Calculated properties

formula, space group, case, functional, remark, γ_surf [J/m²]
monoclinic Zr6N5, C2/m, "(110) face, film 4.6 angstroms in thickness", r²SCAN, -, 2.27
tetragonal CdSn4Se5, I4/m, "(110) face, film 13.2 angstroms in thickness", GGA-PBEsol, -, 0.30
tetragonal Mg2ScZn, P4mm, "(110) face, film 13.3 angstroms in thickness", LDA, doubtful: it includes the strain energy of another functional's geometry, 1.05
tetragonal ZrTa2Si2, P4/mbm, "(100) face, film 10.3 angstroms in thickness", MACE-MPA-0 (machine-learned potential), -, 2.28
Ca2MgS3, P-3m1, "(10-10) surface, 10.1 Å film", HSE, -, 1.09
tetragonal BaAu2Si, I4_1/amd, "(110) face, film 5.6 angstroms in thickness", r²SCAN, -, 0.71
tetragonal Zr5RuCo4, P4/mmm, "(110) face, film 6.7 angstroms in thickness", r2SCAN+rVV10, doubtful: it includes the strain energy of another functional's geometry, 2.30
cubic PtCu2Al, F-43m, "(110) face, film 6.3 angstroms in thickness", r2SCAN+SOC, doubtful: it includes the strain energy of another functional's geometry, 1.57
cubic AgAuSn, F-43m, "(110) face, film 6.8 angstroms in thickness", HSE, doubtful: it includes the strain energy of another functional's geometry, 0.72
cubic Y6In2C, Fm-3m, "(111) face, film 11.2 angstroms in thickness", MACE-MPA-0 (machine-learned potential), -, 0.96
trigonal CoPbO6At, P312, "(11-20) face, film 7.8 angstroms in thickness", GGA-PBEsol, doubtful: the cell isn't fully relaxed, 0.64
monoclinic Pd2InSb, P2_1/c, "(001) face, film 6.1 angstroms in thickness", HSE, doubtful: it includes the strain energy of another functional's geometry, 1.05
HfNbCoSi2, C2/m, "(010) surface, 5.7 Å film", MACE-MPA-0 (machine-learned potential), -, 2.30
monoclinic Cu2ZrS3, C2/m, "(001) face, film 6.4 angstroms in thickness", PET-MAD-S 1.6 (machine-learned potential), -, 0.43
orthorhombic KNa2P, Pmmn, "(100) face, film 9.8 angstroms in thickness", r²SCAN, -, 0.48
hexagonal ZrFeSb, P6_3mc, "(11-20) face, film 10.8 angstroms in thickness", HISS, doubtful: it includes the strain energy of another functional's geometry, 1.13